According to ωB97M-V//r2SCAN+rVV10, the reaction O-[C3H9Si]* + ZrCl4 → O-ZrCl3* + [C3H9Si]Cl at a full inhibitor layer of (dimethylamino)trimethylsilane (bound by SiMe3(NMe2) + H* → SiC3H9* + C2H7N; 2.8 per nm²), less one molecule per cell, on a-SiO2 with an OH site density of 4.1 sites/nm² (1.45 nm² periodic slab model) (remark: not checked against measurements; one patch of a glass that a learned potential made; the slab has a lower form) has a transition-state energy relative to the separated reactants of 0.45 eV, an activation barrier from the adsorbed state of 1.50 eV, a ΔE_rxn (separated reactants → adsorbed products) of -0.93 eV and an overall reaction energy, separated reactants to separated products of -0.29 eV.
At the rev-vdW-DF2//r2SCAN+rVV10 level, the reaction O-[C4H12NSi]* + WF6 → O-WF5* + [C4H12NSi]F at a full inhibitor layer of bis(dimethylamino)dimethylsilane (bound by SiMe2(NMe2)2 + H* → SiC4H12N* + C2H7N; 1.8 per nm²), less one molecule per cell, on amorphous Al2O3 with 7.2 OH per nm² (1.11 nm² cell) (remark: not checked against measurements; an unconfirmed saddle; one patch of a glass that a learned potential made; other bonds change too; the slab has a lower form) shows a transition-state energy relative to the separated reactants of -0.14 eV and an activation barrier from the adsorbed state of 0.63 eV.
At the rev-vdW-DF2//r2SCAN+rVV10 level, the reaction [C5H7O2]* + MoF6 → F* + [C5H7O2]MoF5* at a full inhibitor layer of acetylacetone (enol) (bound by Hacac → C5H7O2* + ½ H2; 2.7 per nm²) on W (110), bare (1.48 nm² periodic slab model) (remark: not checked against measurements; from a constrained structure, not a true saddle; its electronic state is in doubt) shows a transition-state energy relative to the separated reactants of 0.11 eV.
At the r2SCAN+rVV10 level, the reaction Hf(NEtMe)4 → Hf(NEtMe)3* + NEtMe* (Hf(NEtMe)4 = tetrakis(ethylmethylamido)hafnium) at a full inhibitor layer of aniline (bound by aniline → C6H6N* + ½ H2; 1.9 per nm²) on Ru (0001), bare (1.57 nm² periodic slab model) (remark: not checked against measurements) shows a transition-state energy relative to the separated reactants of 0.42 eV, an activation barrier from the adsorbed state of 1.62 eV, a ΔE‡ shift of the TS level by the inhibitor (inhibited − uninhibited, best site on each) of 3.51 eV and a ΔE_rxn (separated reactants → adsorbed products) of -1.14 eV.
According to ωB97M-V//r2SCAN+rVV10, the reaction Hf(NMe2)4 → HfC8H24N4(H)* (in which the surface's O-H bond parts, with what it took from the surface in brackets; Hf(NMe2)4 = tetrakis(dimethylamido)hafnium) at a full inhibitor layer of hexanethiol (bound by HexSH + OH* → C6H13S* + H2O; 4.2 per nm²), less one molecule per cell, on a-HfO2 with an OH site density of 6.7 sites/nm² (1.19 nm² periodic slab model) (remark: not checked against measurements; from a constrained structure, not a true saddle; one patch of a glass that a learned potential made; the reference layer relaxed to a lower form; the top may be a constrained point on the way into the layer) has a transition-state energy relative to the separated reactants of -0.50 eV and a ΔE‡ shift of the TS level by the inhibitor (inhibited − uninhibited, best site on each) of 2.14 eV.
According to HSE06-D3(BJ)//r2SCAN+rVV10, the reaction [C5H9O2]* + HfCp(NMe2)3 → NMe2* + [C5H9O2]Hf(C5H5)(NMe2)2 (HfCp(NMe2)3 = (cyclopentadienyl)tris(dimethylamido)hafnium) at a full inhibitor layer of pivalic acid (bound by tBuCOOH + NH2* → C5H9O2* + NH3; 3.4 per nm²), less one molecule per cell, on a-Si3N4 with 4.3 NH2/nm² and 4.3 NH/nm² (1.16 nm² periodic slab model) (remark: not checked against measurements; from a constrained structure, not a true saddle; its edge-sharing tetrahedra may be unusually reactive; one patch of a glass that a learned potential made; the slab has a lower form) has a transition-state energy relative to the separated reactants of 3.83 eV and an activation barrier from the adsorbed state of 4.70 eV.
According to r2SCAN+rVV10, the reaction O-[C5H13O2Si]* + HfCl4 → O-HfCl3* + [C5H13O2Si]Cl at a full inhibitor layer of trimethoxy(propyl)silane (bound by Si(nPr)(OMe)3 + H* → SiC5H13O2* + CH4O; 1.8 per nm²) on TiN(111), with a full layer of O in the places of the next N, and H on one O in three (1.62 nm² cell) (remark: not checked against measurements; from a constrained structure, not a true saddle) has a transition-state energy relative to the separated reactants of 3.48 eV and an activation barrier from the adsorbed state of 4.09 eV.